Computed values

[LAK on r2SCAN geometries] amorphous InGaZnO4 (cooled at 270 K/ps), In atom (bonded to 5 O; to 6 O without the defect; 2.35 Å from the defect) at an O vacancy (charge +2; the missing O was bonded to 1 In and 2 Ga; nearest metals Ga at 1.6 Å, Ga at 2.1 Å, In at 2.3 Å, In at 3.3 Å and Zn at 3.6 Å) (remark: such values missed their lab check, which had only other elements; a learned potential made the glass; includes a lasting rearrangement of the glass): quadrupole coupling C_Q of ¹¹⁵In = 159 MHz